compound  space group  case  theory  remark  result
Aurivillius-phase strontium bismuth tantalate  Cmc2₁  Sn substitutional on Bi  HSE06  -  (−/+) transition level above the valence band 2.42 eV; (−/+) transition level below the conduction band 1.35 eV
ordered Mg₀.₅Zn₀.₅Se  Pmc2₁  Tm substitutional on Zn  HSE06  4f levels left out  (0/+) donor level above the valence band 2.96 eV; (0/+) donor level below the conduction band 0.04 eV
β-Ga2O3  C2/m  C on O's site next to Hf on Ga's site  r²SCAN  the host may rearrange around C_O–Hf_Ga(+3); the host may rearrange around C_O–Hf_Ga(+2)  (2+/3+) triple donor level above the valence band 0.97 eV
hafnon (hafnium silicate)  -  N–Y defect pair (N(O)–Y(Hf))  r²SCAN  the host may rearrange around N_O–Y_Hf(+1)  (0/+) donor level above the valence band 0.45 eV
BaO₃Sn₂  C2/c  interstitial O  HSE06  further charges may be stable  (2−/0) transition level above the valence band 1.35 eV; (2−/0) transition level below the conduction band 0.38 eV
zinc cyanamide  I-42d  N vacancy  r2SCAN with HSE06 band edges  -  (0/+) donor level above the valence band 3.15 eV; (0/+) donor level below the conduction band 1.75 eV; (−/0) acceptor level above the valence band 3.31 eV; (−/0) acceptor level below the conduction band 1.59 eV; (2−/−) double acceptor level above the valence band 4.75 eV; (2−/−) double acceptor level below the conduction band 0.15 eV
PbSnTe2  P4/mmm  Pb vacancy  r2SCAN+rVV10 with HSE06 band edges  Its formation energy is below zero at every Fermi level, so either the crystal takes up this defect in bulk, or a competing phase that would limit it isn't listed  (−/0) acceptor level above the valence band 0.00 eV; (−/0) acceptor level below the conduction band 0.28 eV; (2−/−) double acceptor level above the valence band 0.00 eV; (2−/−) double acceptor level below the conduction band 0.28 eV
Po₄RbSb₂  P-1  interstitial H atom  HSE06  further charges may be stable  (−/+) transition level above the valence band 0.47 eV; (−/+) transition level below the conduction band 0.04 eV
chalcopyrite GaAs₀.₅P₀.₅  -  O substitutional on P  DD-RSH-CAM  -  (0/+) donor level above the valence band 1.17 eV; (0/+) donor level below the conduction band 0.96 eV; (−/0) acceptor level above the valence band 1.57 eV; (−/0) acceptor level below the conduction band 0.56 eV
ordered CuIn₀.₅Al₀.₅S₂  I-42m  N substitutional on S  DD-RSH-CAM  further charges may be stable  (−/0) acceptor level above the valence band 1.52 eV; (−/0) acceptor level below the conduction band 0.89 eV
ZrSiO4  I41/amd  Al on Si's site next to La on Zr's site  PBE0  -  (2−/−) double acceptor level above the valence band 1.46 eV
barium indium tantalate  Fm-3m  F substitutional on O  HSE06  further charges may be stable  (−/+) transition level above the valence band 4.90 eV; (−/+) transition level below the conduction band 0.98 eV
BaMo3O10  P21/c  interstitial O  r2SCAN with HSE06 band edges  -  (3+/4+) transition level above the valence band 0.21 eV; (3+/4+) transition level below the conduction band 3.55 eV; (0/+) donor level above the valence band 1.60 eV; (0/+) donor level below the conduction band 2.16 eV; (2−/0) transition level above the valence band 2.86 eV; (2−/0) transition level below the conduction band 0.90 eV
orthorhombic O₅TiY₂  Pnma  interstitial Ti  r2SCAN with HSE06 band edges  further charges may be stable  (3+/4+) transition level above the valence band 2.54 eV; (3+/4+) transition level below the conduction band 2.64 eV; (2+/3+) triple donor level above the valence band 3.22 eV; (2+/3+) triple donor level below the conduction band 1.97 eV; (+/2+) double donor level above the valence band 3.90 eV; (+/2+) double donor level below the conduction band 1.29 eV
wurtzite AlN  P63mc  B on Al's site next to a vacancy of Al  HSE06  B_Al–v_Al(+3) can rearrange into a lower defect; the host may rearrange around B_Al–v_Al(+3); B_Al–v_Al can rearrange into a lower defect  (+/3+) transition level above the valence band 0.24 eV; (+/3+) transition level below the conduction band 5.36 eV
C16H6O8Pb2  C2/m  Cl on O's site, site 8j at 0.2 0.19 0.79  DD-RSH-CAM  -  (0/+) donor level above the valence band 2.72 eV; (0/+) donor level below the conduction band 1.44 eV